First-principles data

ωB97M-V//r2SCAN+rVV10 run on hydroxylated monoclinic HfO2(-111), with 2.3 terminal OH and 2.3 bridging OH per nm², reaction O-H* + (O)2Hf(NMe2)2* → (O)3Hf(NMe2)* + HNMe2 (later ligand exchange; following O-H* + Hf(NMe2)4 → O-Hf(NMe2)3* + HNMe2 and then O-H* + O-Hf(NMe2)3* → (O)2Hf(NMe2)2* + HNMe2; the grafted Hf is bonded to four O of the surface), 1.31 nm² cell (remark: not checked against measurements; the initial surface has a lower form) finished: energy of reaction to the separated products, best of the sites examined = 0.96 eV
DD-PBE0 on HSE06 geometries run on diamond cubic Si [Fd-3m], selenium-vacancy complex, charge -1, spin 1/2, about Cs symmetry, nucleus: Se with 3 Si at 2.43 Å, part of the defect, 3.61 Å from the atom with the most spin (remark: sensitive to the k-mesh) finished: net spin within the atom's Voronoi cell = 0.009 electrons
transition-state theory on ωB97M(2)//PBE0-D3(BJ) run on the gas-phase reaction AlMeCl2 + HF → AlMeFCl + HCl (remark: not checked against measurements; the saddle lies below the separated products; the reactants first form a complex; the barrier from the reactants' complex may be much higher) finished: log10 k_eff (s⁻¹) per molecule at 100 Pa co-reactant pressure and 200 °C = 6.5, log10 k_eff (s⁻¹) per molecule at 100 Pa co-reactant pressure and 300 °C = 5.9, log10 k_eff (s⁻¹) per molecule at 100 Pa co-reactant pressure and 400 °C = 5.5
r2SCAN+rVV10 on rescaled rev-vdW-DF2 geometries run on germanium incorporated at one Sc lattice site 2.6 Å beneath the ScSi(010) surface (Sc-terminated), axes c < a < b (remark: the same calculation in rev-vdW-DF2 missed its lab check on pure metals; run without spin, though it may be magnetic; reference state: run without spin, though it may be magnetic) finished: impurity segregation energy, E(this site) − E(same site type 4.8 Å deep) = -0.24 eV
DFT (r2SCAN) run on zinc blende InP [F-43m], substitutional germanium on the indium site, charge +1 finished: isotropic on-site force constant of Ge = 11.1 eV/Å²
r2SCAN ΔSCF on r2SCAN+rVV10 geometries run on amorphous SiO2 surface with OH at an areal density of 4.1 nm⁻², C atom (in a molecule with no bond to the surface; bonded to 4 C) of intact adsorbed dicobalt hexacarbonyl tert-butylacetylene, coverage 0.69 per nm² (remark: not checked against measurements; one small patch, and a learned potential made the glass; the surface is metastable, as it has a lower form) finished: core-level C 1s binding-energy shift (relative to C bonded to 4 C in gaseous CCTBA) = -0.86 eV, initial-state part of the C 1s shift (relative to C bonded to 4 C in gaseous CCTBA) = -0.22 eV, final-state (screening) part of the C 1s shift (relative to C bonded to 4 C in gaseous CCTBA) = -0.64 eV
scalar-relativistic r2SCAN run on an isolated pair of neutral Ne and Al atoms, lowest electronic state found finished: E_HOMO at R = 0.1 Å = -2.50 eV, E_HOMO at R = 0.15 Å = -2.49 eV, E_HOMO at R = 0.2 Å = -7.09 eV, E_HOMO at R = 0.25 Å = -7.67 eV, E_HOMO at R = 0.3 Å = -6.89 eV, E_HOMO at R = 0.35 Å = -6.25 eV
DFT (r2SCAN) run on N occupying the oxygen site in amorphous 4:2:3 In-Ga-Zn oxide, at an O site originally bonded to In at 2.07 Å, In at 2.10 Å, In at 2.17 Å, Fermi level at the conduction band minimum, against ½N2 and ½O2 (remark: a learned potential made the glass; not checked against measurements, and a related check on crystals missed; a single hole may be bound too weakly; one site in one model) finished: formation energy in charge state 0 = 4.64 eV
optB88-vdW//rev-vdW-DF2 run on CH3NH2* decomposition to CH3* + NH2* on an Si-terminated PtSi(011) slab with axes labelled so that b < a < c (remark: not checked against measurements) finished: reaction energy for separately adsorbed reactants and products = -1.29 eV
DFT (LDA) run on anatase TiO2 with 1 Er for Ti and 1 interstitial H in 8 formula units, lowest arrangement found, stress-free, space group P1, the ideal anatase cell's axes a ≤ b (remark: not checked against measurements) finished: unit cell parameter a = 3.733 angstrom, b-axis length = 3.754 angstrom, unit-cell edge length c = 9.965 angstrom, V/f.u. = 34.91 Å^3, largest absolute difference between a cell angle and 90° = 0.9 deg
r2SCAN on r2SCAN+rVV10 geometries run on amorphous SiBCN with 8 at.% H (Si28B24N54C8H10 model), reaction Si-C + NH3 → Si-NH2 + H-C of one molecule with one Si-C bond, at one 1.88 Å bond picked as typical, with the attacked Si bonded to 3 N and 1 C, and the leaving C to 1 B and 3 Si at angles of 77°, 99° and 115° to the bond (remark: barely checked against measurements; the glass is a bond-switching model; other bonds change too; this glass's gap and easiest reactions may be those of defects; probably about 0.2 eV too low, to judge by coupled cluster on molecules; the highest of 2 saddles; the H passes by way of another atom; includes the molecule's move from another atom, where it may react more easily; a higher saddle may lie on the way; the search may have missed a lower form) finished: barrier height from the molecule's lowest-energy configuration adjacent to the bond = 3.82 eV
HSE06-D3(BJ)//r2SCAN+rVV10 run on unpassivated, adsorbate-free Ge(001) surface, 2×1, reaction Al (second layer) + Ge (top layer) → Al (top layer) + Ge (second layer) (direct exchange between the top two layers; the two bonded atoms swap places directly, with no adatom or vacancy to help), 2.56 nm² cell (remark: not checked against measurements) finished: reaction energy ΔE = -0.37 eV